Simulation summary

| formula | symmetry | theory | result |
|---|---|---|---|
| Al2SiO4F2 | Pnma | r2SCAN | hole effective mass along [001] 1.8 mₑ; m_h* (∥ a) 3.3 mₑ; m*_h,b 6.2 mₑ |
| monoclinic Pd8SnAs2 | C2/m, no. 12 | r2SCAN | Fermi-level density of states g(E_F) in the presence of SOC 0.38 per eV per atom |